Compound, Symmetry, System, experimental value, Method, Remark, Result
Rb2AsP2, Fmmm, "neutral As_P defect, 50-atom cell", -, DFT (r2SCAN), -, average displacement of first-nearest-neighbor atoms away from the defect site 0.073 Å; largest atomic shift in the host crystal 0.081 Å
(11-20) LaIrAs2 surface, R-3m, 10.2 Å film, -, optB88-vdW, -, "near-Fermi-level density of states (DOS, window half-width ≈ 0.2 eV) 0.502 states/eV per atom"
CoSiGe, F-43m, -, -, PBEsol+DMFT, -, max. long-lived d moment (PM state) 0.033 μ_B; maximum equal-time d-shell moment 1.300 μ_B; mass enhancement factor 1.137
(100) TaNi5 surface, Cmmm, 5.4 Å film, -, DFT (PBEsol), -, "near-Fermi-level density of states (DOS, window half-width ≈ 0.2 eV) 1.135 states/eV per atom"
CdZnO2, Cm, "Ga_Cd defect (site 4 of 4), 1 in 8", -, hybrid DFT (HSE06), -, energy of substitution -1.66 eV
Nb2CrMn, P4/mmm, "neutral V_Nb defect, 32-atom cell, from the pure elements", -, BLYP, doubtful: it includes the strain energy of another functional's geometry, defect formation energy 3.39 eV
ZnCd5Se3TeS2, Pm, -, -, DFT (PBEsol), -, density 5.444 g/cc; avg. NN distance rNN 2.534 Å; a-axis lattice constant 7.337 Å; lattice parameter b 4.239 Å; unit cell dimension c 10.36 Å; lattice parameter β (conventional cell) 90.02 °
(010) Hf3TaNb2C6 surface, C2/m, 14.4 Å film, -, hybrid DFT (HSE06), -, "near-Fermi-level density of states (DOS, window half-width ≈ 0.2 eV) 0.216 states/eV per atom"
Heusler NbCo2Al, Fm-3m, "Fe substituting for Co, 1 in 16", -, optB88-vdW, doubtful: it includes the strain energy of another functional's geometry, energy of substitution 0.12 eV
(110) Sc4Pd5Ag surface, P4/mmm, 9.3 Å film, -, r2SCAN+SOC, -, work function 3.84 eV
Sr2BiSbO6, R3, -, -, DFT (PBEsol), doubtful, mh* (harmonic average over directions) 3.528 mₑ
Mg3Sc9O2, P-3m1, "Cd_Mg defect (site 2 of 2), 1 in 6", -, DFT (PBEsol), -, energy of substitution -0.84 eV
Li2MnSnSe4, I-4, -, Li2MnSnSe4 (orthorhombic): band gap 2.03 eV, hybrid DFT (HSE06), -, theoretical maximum gap around the Fermi energy 2.561 eV; theoretical electronic gap between occupied and empty levels 2.561 eV; largest on-site spin moment 4.467 μ_B
aluminium diboride, P6/mmm, "Li_Al defect, 1 in 24", -, GAM, -, "near-Fermi-level density of states (DOS, window half-width ≈ 0.4 eV) 0.117 states/eV per atom"
CaZnSi, P63/mmc, "Sn substituting for Si, 12.5% Sn", -, MS0, -, "near-Fermi-level density of states (DOS, window half-width ≈ 0.4 eV) 0.253 states/eV per atom"
(11-20) CoNi2Cu5 surface, R3m, 3.7 Å film, -, DFT (PBEsol), -, surface energy per unit area 2.25 J/m^2
MoSi2-type Ti2Pd, I4/mmm, "W substituting for Pd, 1 in 9", -, GAM, doubtful: it includes the strain energy of another functional's geometry, energy of substitution 1.66 eV
Sc5SiS5, C2/m, "Y_Sc defect (site 1 of 3), 1 in 20", -, r2SCAN+SOC, doubtful: it includes the strain energy of another functional's geometry, energy of substitution -0.16 eV
(001) CrAg8 surface, I4/mmm, 4.1 Å film, -, hybrid DFT (HSE06), -, magnetic moment 0.55 Bohr magnetons per atom
ZrFe3B2, P6/mmm, "Cu_Fe defect, 1 in 18", -, DFT (PBEsol), -, "near-Fermi-level density of states (DOS, window half-width ≈ 0.4 eV) 0.822 states/eV per atom; spin polarisation in the vicinity of the Fermi level -31.54 %; M_tot per cell 11.12 μ_B; largest on-site spin moment 0.945 μ_B"
HfPdCuIn, F-43m, "Ni_Pd defect, 1 in 8", -, DFT (PBEsol), -, energy of substitution 0.53 eV
Ca2Mg3Au2Ga, Cm, -, -, SevenNet-0 (machine-learned potential), -, volume per atom 23.2 Å^3/atom
titanium(IV) oxide(B), C2/m, "As_O defect (site 2 of 4), 1 in 24", "TiO2 (TiO2 (B), C2/m): band gap 3.0 eV (n-type)", DFT (r2SCAN), doubtful: this method may have relaxed the cell to another structure than the given one, theoretical maximum gap around the Fermi energy 1.675 eV; theoretical electronic gap between occupied and empty levels 0.579 eV
In2GaAs2Sb, I-4m2, -, -, optB86b-vdW, doubtful: it includes the strain energy of another functional's geometry, formation enthalpy -0.13 eV per atom
W6Mo, C2/m, -, -, DFT (PBEsol), -, theoretical band gap 0.00 eV
(101) MoRh3Zn2 surface, P4/mmm, 5.4 Å film, -, hybrid DFT (HSE06), -, work function 4.13 eV
(101) Ta3WRu2 surface, P4/mmm, 9.0 Å film, -, HISS, -, "near-Fermi-level density of states (DOS, window half-width ≈ 0.2 eV) 0.474 states/eV per atom"
zirconium titanate, Pmn21, -, "ZrTiO4 (Pbcn): refractive index 2.2 (film, at 500 nm)", HSE06+BSE, -, lowest direct exciton binding energy 0.820 eV; spectral position of the lowest-energy bright exciton 3.510 eV; refractive index at λ = 589 nm from the Bethe–Salpeter equation 2.264
Al2NP, Pmn21, "neutral V_N defect, 32-atom cell", -, DFT (r2SCAN), -, average displacement of first-nearest-neighbor atoms away from the defect site 0.057 Å; largest atomic shift in the host crystal 0.345 Å
Hf3SnO8, P2, "P_O defect (site 1 of 4), 1 in 16", -, DFT (r2SCAN), -, theoretical maximum gap around the Fermi energy 1.018 eV; theoretical electronic gap between occupied and empty levels 0.386 eV
germanium(II) iodide, P63mc, "two-dimensional (2D) nanosheet, 1 layer", -, rev-vdW-DF2, -, electron affinity χ 3.60 eV
Zr2TiS6, C2/m, -, -, HSE06+D3, -, average interlayer spacing 5.959 Å